According to SCAN, Mg₂MoInO₆ (space group R3, #146) (+2% equibiaxial strain in (0001)) has a total magnetic moment per atom of 0.10 μB/atom.
According to MACE-MPA-0 (machine-learned potential), Rb₄ZnCdSiSn (space group Cm, #8) has a lowest zone-center optical phonon frequency (negative if imaginary) of 34.25 1/cm.
At the PBEsol level, barium nickelate (space group P6₃mc, #186) ((101̄0) biaxial strain, ε∥ = +2%, ε⊥ = 0) shows a direction-averaged hole mass mh (harmonic mean) of 2.166 m_0, an E(ε) − E(0) of 5.199 meV atom⁻¹ and a mean in-plane stress σ∥ (positive = tensile) of 3.489 GPa.
According to PBEsol, SrZn₂Sb₂ (space group P3̄m1, #164) (+2.4% uniaxial deformation along [11̄00]) has an electronic DOS in a window of about ±0.2 eV centered on the Fermi energy of 0.057 states/eV per atom, an E(ε) − E(0) of 3.426 meV atom⁻¹ and a uniaxial stress (+ tensile, − compressive) of 1.783 GPa.
According to r2SCAN, GeSi₃C₃Sn (space group P3m1, #156) (-3% uniaxial deformation along [0001], cell otherwise fixed) has a mean nearest-neighbor separation of 1.969 Å, a shortest Sn–neighbor distance in the first coordination shell of 2.098 Å and a first-shell Sn bond distance (max.) of 2.170 Å.
At the LDA level, IrAl₂ (space group Fm3̄m, #225) shows a volume per atom of 16.3 Å³/atom.
According to WC, orthorhombic distrontium germanide has a calculated band gap of 0.39 eV.
According to PBEsol, Sr3PbH2 (space group Cmcm) has an enthalpy of formation of -0.59 eV per atom.
According to HSE06, Ba3Ni (space group Cmmm) has a lowest zone-center optical phonon frequency (negative if imaginary) of 40.90 1/cm.
At the MACE-MPA-0 (machine-learned potential) level, MgMn2SiO6 (space group R3) (remark: not the ground state; without LO-TO splitting) shows an ω_max(Γ) of 634 1/cm.
At the MGGAC level, CdAg4As2 (space group R-3m) shows an electronic DOS in a window of about ±0.2 eV centered on the Fermi energy of 0.103 states/eV per atom.
According to HSE06, SrHg₂InBi (space group C2/m, #12) has a calculated band gap of 0.00 eV.